{"formula": "HoCuZn2O4", "sg": "P-3m1, No. 164", "case": "(10-10) surface plane", "xc": "DFT (r2SCAN)", "specific surface energy [J/m2]": 0.94}
{"formula": "Bi4Ti9O18", "sg": "P-1, No. 2", "xc": "DFT (r2SCAN)", "formation energy per atom [eV per atom]": -2.82}
{"formula": "Na2Mg2NiGa4Al18Ti2O41", "sg": "Cm, No. 8", "xc": "DFT (r2SCAN)", "remark": "the magnetic order is undecided", "maximum local magnetic moment [μB]": 1.61, "magnetic polarization J [T]": 0.00, "energy of the lowest non-ferromagnetic order relative to the ferromagnetic state [meV per magnetic atom]": -3}
{"formula": "YB2C2", "sg": "P4/mbm, No. 127", "case": "(112) surface plane", "xc": "DFT (r2SCAN)", "specific surface energy [J/m2]": 1.88}
{"formula": "Ra3Ge2Si2Se", "sg": "I4cm, No. 108", "xc": "r2SCAN+rVV10", "average volume per atom [A^3/atom]": 33.0}
{"formula": "BaAg23ZnNi7F48", "sg": "P-1", "xc": "r2SCAN+U", "bulk modulus B_0 [GPa]": 73}
{"formula": "alpha'-Sr2SiO4", "case": "(010) surface plane", "xc": "DFT (r2SCAN)", "specific surface energy [J/m2]": 0.93}
{"formula": "ScPt2", "sg": "I4_1/amd, No. 141", "case": "(118) surface plane", "xc": "DFT (r2SCAN)", "work function Φ [eV]": 4.36}
{"formula": "CsInB2N2", "sg": "P-6m2, No. 187", "xc": "r2SCAN+rVV10", "bulk modulus B_0 [GPa]": 46}
{"formula": "ZnGa14GeN16", "sg": "P-42m, No. 111", "xc": "r2SCANh", "formation energy per atom [eV per atom]": -0.62}
{"formula": "Pb3SnO6", "sg": "R3", "xc": "DFT (r2SCAN)", "net magnetic moment μ [μB per atom]": 0.00}
{"formula": "Cs2MgSnS4", "sg": "C2, No. 5", "xc": "hybrid DFT (HSE06)", "calculated VBM–CBM gap [eV]": 3.70}
{"formula": "Zr3CN2", "sg": "P6_3/mmc, No. 194", "xc": "DFT (r2SCAN)", "calculated VBM–CBM gap [eV]": 0.00}
{"formula": "TaPd2Pt", "sg": "I4/mmm, No. 139", "xc": "r2SCAN with the RPA's correction", "mean formation energy of a set of vacancies (RPA-corrected) [eV]": 2.14}
{"formula": "CeNbO4", "sg": "I41/a", "xc": "r2SCAN+U", "remark": "the magnetic order is undecided", "net magnetic moment μ [μB per atom]": 0.17}
{"formula": "CuCd(OH)Cl2", "sg": "P-3m1, No. 164", "xc": "hybrid DFT (HSE06)", "calculated direct gap E_g^dir [eV]": 1.58, "calculated fundamental gap including spin–orbit effects [eV]": 1.55}